Relaxed structures from a DFT study of an ordered monolayer of the thiol C6H5F9S (R-SH → RS* + ½ H2, R = 1H,1H,2H,2H-perfluorohexyl) on bare Pt(111)

They can include metastable forms, forms that only their symmetry keeps from distorting, and reference structures, such as a clean host or a free molecule. Many lattices were held, and may come from another functional. Learned potentials proposed many of the starting structures, and made any amorphous part.

A slab (6 C, 9 F, 4 H, 16 Pt and 1 S atoms), relaxed in rev-vdW-DF2 with the first 8 atoms held:
36
Lattice="2.7756 4.8075 0 -2.7756 4.8075 0 0 0 36" pbc="T T F"
Pt 0 1.603 1
Pt -1.388 4.006 1
Pt 1.388 4.006 1
Pt 0 6.41 1
Pt 0 3.205 3.266
Pt -1.388 5.609 3.266
Pt 1.388 5.609 3.266
Pt 0 8.012 3.266
Pt -1.348 2.37 5.523
Pt 0.047 4.789 5.521
Pt -2.738 4.785 5.562
Pt -1.384 7.209 5.656
Pt -1.225 3.908 7.783
Pt 0.143 6.325 7.817
Pt 0.191 1.528 7.995
Pt 1.538 3.876 7.997
S 1.965 5.277 9.789
H -1.683 3.805 10.274
C -2.311 4.489 10.871
H -0.733 5.988 10.883
C -1.488 5.57 11.571
H -0.133 8.716 11.593
H 0.64 1.587 11.911
F 0.079 3.983 12.422
C -0.798 4.993 12.793
F 1.128 6.365 12.884
F -1.732 4.428 13.633
C 0.008 6.044 13.618
F -0.766 7.164 13.728
F 1.212 4.497 14.953
C 0.45 5.622 15.056
F -0.39 2.238 15.175
F -0.655 5.356 15.811
C 1.282 6.671 15.859
F 0.538 7.76 16.139
F 1.672 6.102 17.022

A slab (6 C, 9 F, 4 H, 16 Pt and 1 S atoms), relaxed in rev-vdW-DF2 with the first 8 atoms held:
36
Lattice="-5.5512 0 0 0 -4.8075 0 0 0 36" pbc="T T F"
Pt -2.776 -3.205 1
Pt 0 -3.205 1
Pt -4.163 -0.801 1
Pt -1.388 -0.801 1
Pt -4.163 -4.006 3.266
Pt -1.388 -4.006 3.266
Pt -2.776 -1.603 3.266
Pt 0 -1.603 3.266
Pt -5.496 -0.038 5.522
Pt -1.373 -2.481 5.568
Pt -4.11 -2.395 5.602
Pt -2.739 -0.031 5.56
Pt -5.407 -3.3 7.824
Pt -1.2 -0.921 7.793
Pt -2.556 -3.316 7.998
Pt -4.011 -0.948 7.975
S -3.537 -4.396 9.801
H -1.703 -1.17 10.158
C -2.329 -0.547 10.82
H -0.704 -3.93 11.129
H -2.984 -1.205 11.415
C -1.476 -4.457 11.715
F -5.538 -1.464 12.146
H -2.088 -3.708 12.242
C -0.808 -0.527 12.762
F -4.405 -4.061 13.142
F -1.776 -1.23 13.449
C -5.496 -4.568 13.809
F -0.692 -3.53 14.284
F -4.226 -1.613 14.581
C -4.99 -0.578 15.04
F -3.044 -4.037 15.507
F -0.51 -1.07 15.726
C -4.127 -4.602 16.084
F -4.859 -3.641 16.686
F -3.705 -0.67 17.023

A slab (6 C, 9 F, 4 H, 16 Pt and 1 S atoms), relaxed in rev-vdW-DF2 with the first 8 atoms held:
36
Lattice="-5.5512 0 0 0 -4.8075 0 0 0 36" pbc="T T F"
Pt -2.776 -3.205 1
Pt 0 -3.205 1
Pt -4.163 -0.801 1
Pt -1.388 -0.801 1
Pt -4.163 -4.006 3.266
Pt -1.388 -4.006 3.266
Pt -2.776 -1.603 3.266
Pt 0 -1.603 3.266
Pt -1.366 -2.441 5.528
Pt -5.525 -4.794 5.598
Pt -4.16 -2.422 5.554
Pt -2.794 -0.053 5.554
Pt -2.677 -3.297 7.812
Pt -1.338 -0.868 7.784
Pt -5.496 -3.309 7.986
Pt -4.05 -0.875 7.978
S -4.636 -2.171 9.81
H -0.911 -0.573 10.132
C -0.296 -1.199 10.803
H -1.935 -2.61 11.093
H -5.197 -0.541 11.405
C -1.164 -2.09 11.688
F -2.653 -0.273 12.113
H -0.562 -2.846 12.218
C -1.836 -1.213 12.732
F -3.796 -2.482 13.096
F -0.872 -0.512 13.426
C -2.706 -1.982 13.772
F -1.966 -3.026 14.243
F -3.975 -0.132 14.546
C -3.216 -1.171 15.004
F -5.167 -2.516 15.451
F -2.147 -0.684 15.698
C -4.087 -1.957 16.039
F -3.362 -2.923 16.641
F -4.514 -1.086 16.98

A slab (6 C, 9 F, 4 H, 20 Pt and 1 S atoms), relaxed in rev-vdW-DF2 with the first 10 atoms held:
40
Lattice="-6.939 2.4037 0 0 -4.8075 0 0 0 36" pbc="T T F"
Pt -2.776 -3.205 1
Pt 0 -3.205 1
Pt -4.163 -0.801 1
Pt -1.388 -0.801 1
Pt -5.551 1.603 1
Pt -1.388 -4.006 3.266
Pt -5.551 -1.603 3.266
Pt -2.776 -1.603 3.266
Pt 0 -1.603 3.266
Pt -4.163 0.801 3.266
Pt -4.17 -2.421 5.499
Pt -5.574 -0.003 5.535
Pt -0.029 -4.764 5.604
Pt -1.389 -2.388 5.56
Pt -2.758 -0.029 5.575
Pt -2.867 -3.248 7.812
Pt -4.226 -0.826 7.829
Pt -5.558 1.598 7.783
Pt -0.036 -3.253 7.976
Pt -1.49 -0.818 7.989
S -0.884 -2.122 9.798
H -6.02 1.89 10.123
H -5.074 -0.422 10.734
C -6.548 1.18 10.786
F -3.729 -3.102 11.188
H -0.205 -0.654 11.517
C -5.566 0.234 11.475
C -4.487 1.065 12.148
H -6.064 -0.393 12.231
F -2.96 -0.736 12.299
F -1.543 -3.261 12.746
F -5.063 -2.757 12.935
C -3.521 0.256 13.064
C -2.354 -3.763 13.733
F -0.825 -0.791 14.04
F -4.27 -0.308 14.061
F -2.868 -2.737 14.467
C -1.418 0.237 14.692
F -0.447 -3.735 15.132
F -2.092 -0.24 15.755

A slab (6 C, 9 F, 4 H, 20 Pt and 1 S atoms), relaxed in rev-vdW-DF2 with the first 10 atoms held:
40
Lattice="-6.939 2.4037 0 0 -4.8075 0 0 0 36" pbc="T T F"
Pt -2.776 -3.205 1
Pt 0 -3.205 1
Pt -4.163 -0.801 1
Pt -1.388 -0.801 1
Pt -5.551 1.603 1
Pt -1.388 -4.006 3.266
Pt -5.551 -1.603 3.266
Pt -2.776 -1.603 3.266
Pt 0 -1.603 3.266
Pt -4.163 0.801 3.266
Pt -0.016 -4.757 5.529
Pt -2.782 0.049 5.532
Pt -4.149 -2.391 5.565
Pt -1.398 -2.344 5.593
Pt -5.591 0.01 5.574
Pt -1.396 -0.837 7.833
Pt -4.162 -0.694 7.832
Pt -5.574 1.702 7.818
Pt -2.933 -3.082 7.943
Pt -6.806 -0.683 7.971
S -1.365 -4.007 9.384
H -6.283 1.406 10.534
H -5.754 -1.762 10.978
C -0.962 -4.47 11.129
C -6.463 -2.564 11.235
H -1.706 -0.43 11.393
H -1.135 -3.563 11.727
F -4.5 0.177 12.161
F -3.873 -2.523 12.419
C -6.193 1.76 12.646
F -0.061 -1.735 12.929
C -4.719 1.316 12.899
F -6.508 -2.072 13.565
F -2.59 -0.541 13.912
F -2.004 -3.271 14.327
C -4.345 1.042 14.396
C -2.88 0.558 14.647
F -5.194 0.1 14.893
F -4.487 -2.615 15.117
F -2.737 0.253 15.953

A slab (6 C, 9 F, 4 H, 20 Pt and 1 S atoms), relaxed in rev-vdW-DF2 with the first 10 atoms held:
40
Lattice="-6.939 2.4037 0 0 -4.8075 0 0 0 36" pbc="T T F"
Pt -2.776 -3.205 1
Pt 0 -3.205 1
Pt -4.163 -0.801 1
Pt -1.388 -0.801 1
Pt -5.551 1.603 1
Pt -1.388 -4.006 3.266
Pt -5.551 -1.603 3.266
Pt -2.776 -1.603 3.266
Pt 0 -1.603 3.266
Pt -4.163 0.801 3.266
Pt -0.028 -4.787 5.528
Pt -4.145 -2.386 5.527
Pt -5.557 0.003 5.538
Pt -1.363 -2.413 5.591
Pt -2.809 -0.011 5.586
Pt -5.56 1.671 7.722
Pt -2.781 -3.138 7.864
Pt -1.398 -0.729 7.865
Pt -0.058 -3.119 7.975
Pt -4.124 -0.73 7.956
S -5.544 -0.567 9.77
H -6.247 2.003 10.41
H -3.73 -3.003 10.459
C -5.635 -2.029 10.892
F -2.654 -0.9 11.238
C -4.303 -2.627 11.328
H -6.192 -1.629 11.754
H -4.531 1.316 11.972
C -3.395 -1.683 12.099
F -1.776 -3.4 12.285
F -0.442 -1.139 12.82
F -4.131 -0.819 12.897
C -2.415 -2.448 13.041
C -1.31 -1.625 13.765
F -3.177 -3.065 13.997
F -6.721 -1.025 14.224
F -1.888 -0.587 14.43
C -0.432 -2.394 14.807
F -6.446 0.87 15.294
F -1.171 -2.858 15.834

A slab (6 C, 9 F, 4 H, 24 Pt and 1 S atoms), relaxed in rev-vdW-DF2 with the first 12 atoms held:
44
Lattice="-1.3878 7.2112 0 -5.5512 0 0 0 0 36" pbc="T T F"
Pt -5.551 1.603 1
Pt -2.776 1.603 1
Pt -4.163 4.006 1
Pt -1.388 4.006 1
Pt -5.551 6.41 1
Pt -2.776 6.41 1
Pt -4.163 0.801 3.266
Pt -1.388 0.801 3.266
Pt -5.551 3.205 3.266
Pt -2.776 3.205 3.266
Pt -4.163 5.609 3.266
Pt -1.388 5.609 3.266
Pt -4.16 2.403 5.545
Pt -1.384 2.405 5.545
Pt -6.925 7.2 5.517
Pt -4.169 7.191 5.505
Pt -2.77 4.794 5.557
Pt -5.545 4.761 5.679
Pt -5.551 1.619 7.839
Pt -2.775 1.595 7.8
Pt -2.778 6.484 7.792
Pt -5.551 6.486 7.883
Pt -4.196 4.058 7.993
Pt -1.356 4.08 7.993
S -2.763 3.762 9.795
H -3.386 6.078 10.21
H -6.389 5.945 10.439
C -2.879 5.307 10.815
F -0.853 0.851 11.114
C -1.518 5.802 11.301
F -3.657 0.64 11.486
H -3.532 5.024 11.657
H -1.052 5.093 12.006
C -1.695 7.144 11.99
F -5.083 2.859 12.251
C -4.536 0.547 12.534
F -2.381 2.673 12.839
F -2.569 7.022 13.057
C -4.65 1.96 13.193
F -5.409 6.89 13.463
C -3.335 2.551 13.792
F -5.551 1.915 14.215
F -3.607 3.792 14.269
F -2.868 1.792 14.8

A slab (6 C, 9 F, 4 H, 24 Pt and 1 S atoms), relaxed in rev-vdW-DF2 with the first 12 atoms held:
44
Lattice="-8.3268 0 0 0 -4.8075 0 0 0 36" pbc="T T F"
Pt -5.551 -3.205 1
Pt -2.776 -3.205 1
Pt 0 -3.205 1
Pt -6.939 -0.801 1
Pt -4.163 -0.801 1
Pt -1.388 -0.801 1
Pt -6.939 -4.006 3.266
Pt -4.163 -4.006 3.266
Pt -1.388 -4.006 3.266
Pt -5.551 -1.603 3.266
Pt -2.776 -1.603 3.266
Pt 0 -1.603 3.266
Pt -4.136 -2.424 5.512
Pt -5.516 -0.035 5.514
Pt -2.734 -0.002 5.546
Pt -6.939 -2.459 5.576
Pt -1.35 -2.372 5.612
Pt -8.308 -0.005 5.561
Pt -5.424 -3.272 7.847
Pt -2.73 -3.239 7.823
Pt -6.793 -0.878 7.786
Pt -4.076 -0.853 7.844
Pt -8.164 -3.263 7.98
Pt -1.303 -0.898 7.975
S -0.813 -4.333 9.782
H -7.461 -1.237 10.197
H -6.246 -3.827 10.437
C -7.871 -0.412 10.804
C -6.757 -4.299 11.298
F -5.28 -1.354 11.275
F -3.907 -3.759 11.437
H -0.129 -0.835 11.638
H -7.138 -3.505 11.96
C -5.738 -0.316 12.065
F -2.854 -1.243 12.439
C -4.488 -4.322 12.542
F -1.528 -3.635 12.865
F -6.338 -0.884 13.177
C -3.384 -0.316 13.297
F -4.929 -3.33 13.377
C -2.173 -4.304 13.855
F -3.936 -0.949 14.37
F -1.295 -0.37 14.406
F -2.557 -3.426 14.799

A slab (6 C, 9 F, 4 H, 24 Pt and 1 S atoms), relaxed in rev-vdW-DF2 with the first 12 atoms held:
44
Lattice="-1.3878 7.2112 0 -5.5512 0 0 0 0 36" pbc="T T F"
Pt -5.551 1.603 1
Pt -2.776 1.603 1
Pt -4.163 4.006 1
Pt -1.388 4.006 1
Pt -5.551 6.41 1
Pt -2.776 6.41 1
Pt -4.163 0.801 3.266
Pt -1.388 0.801 3.266
Pt -5.551 3.205 3.266
Pt -2.776 3.205 3.266
Pt -4.163 5.609 3.266
Pt -1.388 5.609 3.266
Pt -1.396 2.351 5.53
Pt -2.804 4.769 5.532
Pt -4.189 7.199 5.534
Pt -4.182 2.413 5.605
Pt -5.569 4.778 5.561
Pt -6.912 7.173 5.569
Pt -1.496 3.917 7.803
Pt -2.831 6.371 7.763
Pt -5.644 1.525 7.888
Pt -2.84 1.538 7.882
Pt -4.253 3.88 7.98
Pt -5.636 6.373 7.965
S -5.068 5.075 9.792
H -2.75 5.712 10.18
H -2.699 0.636 10.409
C -3.668 5.754 10.79
C -3.945 7.174 11.276
F -0.197 0.275 11.394
F -1.813 2.697 11.39
H -3.568 5.043 11.627
H -3.46 0.015 11.904
F -4.787 2.703 11.99
C -1.383 0.455 12.095
C -1.446 1.963 12.489
F -6.366 4.84 12.887
C -5.66 2.554 13.035
F -2.662 6.938 13.262
F -2.408 2.114 13.451
C -5.779 3.95 13.726
F -5.121 1.694 13.947
F -4.534 4.4 14.016
F -0.938 3.884 14.866
